Within r²SCAN+rVV10, amorphous Ta0.93Si0.07O2.465 (remark: a learned potential made the glass) is found to have a high-frequency dielectric constant of 4.06 and a static relative permittivity of 17.1.
Within r²SCAN+rVV10, amorphous ZrHfAlOxNy (Zr:Hf:Al = 69:24:7, O:N = 50:50) (remark: a learned potential made the glass) is found to have a high-frequency dielectric constant of 6.30 and a static relative permittivity of 26.4.
Within r²SCAN+rVV10, amorphous Ta74La19Si7 oxide (remark: a learned potential made the glass) is found to have a high-frequency dielectric constant of 4.17 and a static relative permittivity of 19.1.
amorphous Al–P–O (16.7 at.% Al, 16.7 at.% P and 66.7 at.% O) was studied in r²SCAN+rVV10 (remark: a learned potential made the glass), where its high-frequency dielectric constant equals 2.31 and its static relative permittivity equals 4.80.